First-principles data

formula, symmetry, case, functional, remark, result
supported cluster of 5 titanium atoms on bare β-Mo₂N(001), -, "lowest-energy structure found, unreacted with the surface", GGA-PBEsol, the same calculation in r2SCAN+rVV10 missed its lab check; rests on an intact structure that is metastable against reacting with the surface, "cluster binding energy per atom vs. separated adatoms on the surface (positive = bound) 0.53 eV; ΔE for detaching one adatom to infinite separation on the surface 0.40 eV; per-atom energy with the bulk metal as zero 0.15 eV; average binding energy per atom of the supported cluster, free-atom reference (positive = bound) 5.67 eV; splitting energy into 3-atom + 2-atom adsorbed clusters 1.18 eV"
amorphous SiO₂ with 4.1×10¹⁴ OH/cm², -, "reaction [C7H17NO2Si]H* + MoCl5 → [C7H17NO2Si]MoCl4* + HCl at a full inhibitor layer of (3-aminopropyl)triethoxysilane (bound by APTES + H* → SiC7H18NO2* + C2H6O; 1.4 per nm²), surface cell area 1.45 nm², p = 10 Pa", transition-state theory on HSE06-D3(BJ)//r²SCAN+rVV10, not checked against measurements; an unconfirmed saddle; one patch of a glass that a learned potential made; the separated products may be too high; the slab has a lower form; with estimated vibrations, "log10(r_net / s⁻¹) per site at 250 °C, competing reactions neglected 2.7; log10(r_net / s⁻¹) per site at 400 °C, competing reactions neglected 2.1; log10(r_net / s⁻¹) per site at 550 °C, competing reactions neglected 1.8"
diamond-cubic Ge, -, "substitutional titanium dopant, with 1 × 10²⁰ cm⁻³ of charge-neutral defects", PBEsol (partly with r²SCAN force constants) + T-matrix and Boltzmann transport, "the same calculation in r2SCAN missed its lab check; from a small supercell, whose images affect the defect strongly; the host's gap nearly or wholly closes in this functional", lattice thermal conductivity at 300 K with defect scattering from the mass difference only 48.4 W/mK; lattice thermal conductivity at 300 K with defect scattering from force-constant changes only 25.3 W/mK
a-InGaZnO₄ at a low density of 4.75 g/cm³, -, "In atom (bonded to 6 O at 2.12 to 2.41 Å), quenched sample no. 5, free of defects", r²SCAN with semicore states, "such values missed their lab check, which had only other elements; a learned potential made the glass", ¹¹⁵In nuclear quadrupole coupling constant (C_Q) 141 MHz
BH₂OH(ads) → BHOH(ads) + H(ads) on the Mo(111) surface, -, -, harmonic transition-state theory on optB88-vdW//rev-vdW-DF2, the same calculation in rev-vdW-DF2 missed its lab check on barriers, "lg(k_fwd/s⁻¹) at 200 °C 12.2; lg(k_fwd/s⁻¹) at 300 °C 12.4; lg(k_fwd/s⁻¹) at 400 °C 12.6; 300 °C reverse rate constant per site at unit coverages, log10(k/s⁻¹) 9.7; log10 γ at 300 °C, γ = reaction probability per gas-surface collision 0.0"
"TaC/Al₀.₆₇Sc₀.₃₃N/TaC stack in short circuit ((0001)-oriented wurtzite film, C-terminated (111) electrodes)", -, "8 cation layers thick, ordered alloy with zigzag minority-cation chains, rock-salt TaC strained to match the film, abrupt single-domain model, interface with the polarization pointing away from it", r²SCAN+rVV10, not checked against measurements, interfacial separation (outermost film cations to first electrode plane) 1.83 Å; out-of-plane buckling of the electrode's atomic layer adjacent to the film 0.05 Å; area-normalized Bader charge of the adjacent half-electrode 1.44 e/nm²; average Bader charge of the film's outermost N atoms -1.81 e; furthest extent of the film's nitrogen beyond its last cation layer towards the electrode 0.43 Å
α-Si3N4, P31c, "Pt on Si's site, on the 6c site with 4 N neighbours at a mean 1.74 Å", DD-RSH-CAM, -, d_NN(Pt–N) at q = -1 1.97 Å; magnitude of the Pt displacement from its lattice site for defect charge -1 0.38 Å; d_NN(Pt–N) at q = -2 2.00 Å; magnitude of the Pt displacement from its lattice site for defect charge -2 0.47 Å; d_NN(Pt–N) at q = -3 2.02 Å; magnitude of the Pt displacement from its lattice site for defect charge -3 0.62 Å
2H-MoSe2, P63/mmc, "Y on Mo's site, with the pure elements as reservoirs", r²SCAN+rVV10 with HSE06 band edges, not checked against measurements, formation energy with the Fermi level at midgap -0.18 eV; stable charge state q at midgap E_F -1 e